{"formula": "OsSi3P3H", "sg": "#36", "xc": "r2SCAN", "net moment [μB per atom]": 0.00}
{"formula": "TaMoN", "sg": "P4/nmm", "xc": "r2SCAN+rVV10", "net moment [μB per atom]": 0.00}
{"formula": "SOCl2", "sg": "#2", "xc": "r2SCAN+rVV10", "density [g/cm³]": 2.14, "energy above competing phases [meV/atom]": 6, "cohesive energy [eV/atom]": 2.83}
{"formula": "Co3F14", "sg": "#147", "xc": "r2SCAN", "energy of formation [eV per atom]": -1.57}